Compound & Symmetry & System & Theory & Remark & Result \\
\hline
Ti5Mo2Zn2C6 & P-3m1 & (0001) surface, slab: large & the study of adsorption in HSE06 (starting from r2SCAN's structures) & - & energy of hydrogen adsorption with the Heyd–Scuseria–Ernzerhof (HSE06) functional -0.14 eV \\
(0 0 1)-oriented Ag₅Cu surface & P4/mmm & - & the study of adsorption in HSE06 (starting from r2SCAN's structures) & on one of two sides that nearly tie & energy of hydrogen adsorption with the Heyd–Scuseria–Ernzerhof (HSE06) functional 0.23 eV; CO adsorption energy (HSE06) -0.07 eV; HSE06 adsorption energy difference E_ads(H) − E_ads(CO) 0.30 eV \\
Pd4Sn & I4/m & (121) surface & the study of adsorption in HSE06 (starting from r2SCAN's structures) & - & energy of hydrogen adsorption with the Heyd–Scuseria–Ernzerhof (HSE06) functional -0.63 eV; energy of sulfur adsorption with the Heyd–Scuseria–Ernzerhof (HSE06) functional -1.06 eV; E_ads(H) − E_ads(S) (HSE06) 0.43 eV \\
(1 0 2)-oriented Al₂As₄SnZn surface & I-42m & - & the study of adsorption in HSE06 (starting from r2SCAN's structures) & - & energy of hydrogen adsorption with the Heyd–Scuseria–Ernzerhof (HSE06) functional -0.14 eV \\
Mg4Zn3O7 & P63 & (12-30) surface & the study of adsorption in HSE06 (starting from r2SCAN's structures) & at this coverage & energy of hydrogen adsorption with the Heyd–Scuseria–Ernzerhof (HSE06) functional 0.52 eV \\
TiP & P63/mmc & (10-10) surface & the study of adsorption in HSE06 (starting from r2SCAN's structures) & - & energy of hydrogen adsorption with the Heyd–Scuseria–Ernzerhof (HSE06) functional -0.47 eV; CO adsorption energy (HSE06) -0.89 eV; HSE06 adsorption energy difference E_ads(H) − E_ads(CO) 0.42 eV \\
Zr3TaC4 & Cmmm & (201) surface & the study of adsorption in HSE06 (starting from r2SCAN's structures) & - & energy of hydrogen adsorption with the Heyd–Scuseria–Ernzerhof (HSE06) functional -0.35 eV \\
(0 0 1)-oriented tetragonal diplatinum silicide surface & - & - & the study of adsorption in HSE06 (starting from r2SCAN's structures) & - & energy of hydrogen adsorption with the Heyd–Scuseria–Ernzerhof (HSE06) functional -0.60 eV \\
(1 0 0)-oriented N₃Sr₅ surface & C2/m & - & the study of adsorption in HSE06 (starting from r2SCAN+rVV10's structures) & - & energy of hydrogen adsorption with the Heyd–Scuseria–Ernzerhof (HSE06) functional -1.51 eV \\
Sr3Ga2O6 & I4/mmm & (001) surface & the study of adsorption in HSE06 (starting from r2SCAN's structures) & at this coverage & energy of hydrogen adsorption with the Heyd–Scuseria–Ernzerhof (HSE06) functional 0.97 eV \\
(1 1 0)-oriented GeTa surface & P2₁3 & - & the study of adsorption in HSE06 (starting from r2SCAN's structures) & - & energy of hydrogen adsorption with the Heyd–Scuseria–Ernzerhof (HSE06) functional -0.99 eV; energy of chlorine adsorption with the Heyd–Scuseria–Ernzerhof (HSE06) functional -2.03 eV; E_ads(H) − E_ads(Cl) (HSE06) 1.04 eV \\
(0 1 0)-oriented CuLiS₃Sn surface & Cc & slab: large & the study of adsorption in HSE06 (starting from r2SCAN's structures) & - & energy of hydrogen adsorption with the Heyd–Scuseria–Ernzerhof (HSE06) functional 0.47 eV \\
(1 0 0)-oriented La₆SnTe₇ surface & P2₁ & - & the study of adsorption in HSE06 (starting from r2SCAN+rVV10's structures) & at this coverage & energy of hydrogen adsorption with the Heyd–Scuseria–Ernzerhof (HSE06) functional -0.28 eV \\
(0001)-oriented In₂Ni₃Sb surface & P-3m1 & - & the study of adsorption in HSE06 (starting from r2SCAN's structures) & - & energy of hydrogen adsorption with the Heyd–Scuseria–Ernzerhof (HSE06) functional -0.61 eV; energy of sulfur adsorption with the Heyd–Scuseria–Ernzerhof (HSE06) functional -1.03 eV; E_ads(H) − E_ads(S) (HSE06) 0.43 eV \\
(11-20)-oriented F₆RbRe surface & R-3 & - & the study of adsorption in HSE06 (starting from r2SCAN's structures) & - & energy of hydrogen adsorption with the Heyd–Scuseria–Ernzerhof (HSE06) functional -0.54 eV \\
Bi2GeO5 & Cmc21 & (310) surface, slab: large & the study of adsorption in HSE06 (starting from r2SCAN's structures) & - & energy of hydrogen adsorption with the Heyd–Scuseria–Ernzerhof (HSE06) functional -0.46 eV \\
Hf8BC3N4 & R-3m & (01-12) surface & the study of adsorption in HSE06 (starting from r2SCAN's structures) & - & energy of hydrogen adsorption with the Heyd–Scuseria–Ernzerhof (HSE06) functional -0.50 eV; energy of nitrogen adsorption with the Heyd–Scuseria–Ernzerhof (HSE06) functional -0.67 eV; E_ads(H) − E_ads(N) (HSE06) 0.17 eV \\
(0001)-oriented C₂LiS₂TaTiZr surface & R3m & - & the study of adsorption in HSE06 (starting from r2SCAN's structures) & on one of two sides that nearly tie & energy of hydrogen adsorption with the Heyd–Scuseria–Ernzerhof (HSE06) functional 0.96 eV \\